DFT results

According to r²SCAN, beta-Mn-type Co2Mo3N has an average DOS within approximately ±0.4 eV of the Fermi level of 0.819 states/eV per atom, an electron spin polarization in an energy window around E_F of -46.20 % and a maximum local spin moment of 1.651 μ_B.

According to optB86b-vdW, a neutral vacancy on the aluminum sublattice (V_Al) (site 8 of 9) in Al9NiPt5 (space group #156) (45-atom cell) has an average DOS within approximately ±0.4 eV of the Fermi level of 0.261 states/eV per atom.

At the r²SCAN-L level, AgIn2Ga9 (space group P4/mmm) shows an average DOS within approximately ±0.4 eV of the Fermi level of 0.381 states/eV per atom.

According to DFT-LDA, a neutral vacancy on the titanium sublattice (V_Ti) (site 3 of 3) in Ni2P3Ti4 (space group #38) (36-atom cell) has an average DOS within approximately ±0.4 eV of the Fermi level of 0.655 states/eV per atom.

According to HISS, skutterudite As12LaRu4 has an average DOS within approximately ±0.4 eV of the Fermi level of 0.249 states/eV per atom.

According to GGA-PBEsol, Te substituting for S (next to 1 Cu and 3 Ti) in Cu2Ti3CrS8 (space group R-3m) (1 in 16) (remark: not the ground state) has an average DOS within approximately ±0.4 eV of the Fermi level of 0.433 states/eV per atom and a maximum local spin moment of 2.611 μ_B.

At the SOGGA level, VW4CN4 (space group P3m1) shows an average DOS within approximately ±0.4 eV of the Fermi level of 0.407 states/eV per atom.

According to HSE, a neutral vacancy on the gallium sublattice (V_Ga) (next to 3 Pt) in Ga2PdPtZr2 (space group #187) (36-atom cell) has an average DOS within approximately ±0.4 eV of the Fermi level of 0.570 states/eV per atom.

According to r²SCAN, potarite (HgPd) (space group #123) has an average DOS within approximately ±0.4 eV of the Fermi level of 0.280 states/eV per atom, a polycrystalline shear modulus in the Voigt-Reuss-Hill approximation of 34.27 GPa, a Hill-averaged Young's modulus of 94.45 GPa, an elastic constant C11 of 175.8 GPa, an elastic constant C12 of 90.69 GPa and an elastic constant C13 of 117.2 GPa.

According to GGA-PBEsol, Ir2O8RuW (space group #35) has an average DOS within approximately ±0.4 eV of the Fermi level of 0.499 states/eV per atom.

At the HSEsol level, In7Sn3 (space group #186) shows an average DOS within approximately ±0.4 eV of the Fermi level of 0.460 states/eV per atom.

At the HSEsol level, gallium on the cobalt site (Ga_Co) (site 2 of 3) in Co5CuNi6 (space group #65) (1 in 15) (remark: doubtful: the run may have ended in a false, metastable or unconverged electronic or spin state) shows an average DOS within approximately ±0.4 eV of the Fermi level of 0.324 states/eV per atom, an electron spin polarization in an energy window around E_F of -32.03 % and a total magnetic moment per cell of 40.55 μ_B.

At the HSE level, zirconium on the niobium site (Zr_Nb) (4-fold site) in Nb3S (space group #5) (1 in 24) shows an average DOS within approximately ±0.4 eV of the Fermi level of 0.456 states/eV per atom.

According to HSE, silicon on the carbon site (Si_C) (site 2 of 2) in C2MoTi (space group #160) (12.5% Si) has an average DOS within approximately ±0.4 eV of the Fermi level of 0.089 states/eV per atom.

According to r²SCAN+SOC, AuHf4Rh (space group #123) has an average DOS within approximately ±0.4 eV of the Fermi level of 0.551 states/eV per atom.

At the mBEEF level, a neutral vacancy on the copper sublattice (V_Cu) in CuIr3 (space group #123) (32-atom cell) shows an average DOS within approximately ±0.4 eV of the Fermi level of 0.826 states/eV per atom.

According to GGA-PBEsol, Nb8Pt (space group Fmmm) has an average DOS within approximately ±0.4 eV of the Fermi level of 0.882 states/eV per atom.

At the r²SCAN level, Co substituting for Cu in LaNi4Cu (space group F-43m) (1 in 4) shows an average DOS within approximately ±0.4 eV of the Fermi level of 0.927 states/eV per atom, an electron spin polarization in an energy window around E_F of -50.17 %, a total magnetic moment per cell of 8.051 μ_B and a maximum local spin moment of 2.006 μ_B.

According to DFT-LDA, thallium on the indium site (Tl_In) in InPt4Sr (space group #216) (1 in 4) has an average DOS within approximately ±0.4 eV of the Fermi level of 0.381 states/eV per atom.

According to BLYP, Ti2IrSi2 (space group P4/mbm) has an average DOS within approximately ±0.4 eV of the Fermi level of 0.569 states/eV per atom.

At the r²SCAN level, lithium on the palladium site (Li_Pd) (site 1 of 2) in Fe5Pd4Pt (space group #123) (12.5% Li) shows an average DOS within approximately ±0.4 eV of the Fermi level of 0.648 states/eV per atom, an electron spin polarization in an energy window around E_F of -60.04 %, a total magnetic moment per cell of 34.27 μ_B and a maximum local spin moment of 3.269 μ_B.

At the DFT-LDA level, gallium on the aluminum site (Ga_Al) (next to 4 Pt) in Al3CuPt2 (space group #115) (1 in 12) shows an average DOS within approximately ±0.4 eV of the Fermi level of 0.382 states/eV per atom.

According to vdW-DF-C09, AgAu9Mg2 (space group #123) has an average DOS within approximately ±0.4 eV of the Fermi level of 0.282 states/eV per atom.

At the HSEsol level, sodium on the titanium site (Na_Ti) in AgTi2 (space group #139) (1 in 18) shows an average DOS within approximately ±0.4 eV of the Fermi level of 0.426 states/eV per atom.